DFT results

According to DFT-r2SCAN, Li on Ti's site in Ti2AlC in P63/mmc (remark: a structure wasn't relaxed in its final electronic state) has a QTAIM atomic charge q(Li) of 0.85 e, a local magnetic moment on Li of 0 μB, a relaxation volume ΔV_rel of 1.0 Å^3 and a nearest Li–C separation of 2.17 angstrom.